Task: estimate the r2SCAN meta-GGA result for Ag$_6$LaSi$_2$ (P4/mmm) (remark: doubtful).
Answer: Θ$_D$ (elastic) 248.9 K

Q: What does vdW-DF-cx give for β-cobalt?
A: The Θ$_D$ (elastic) is 525.6 K.
Measurements on it find a Debye temperature of 410 K (cubic).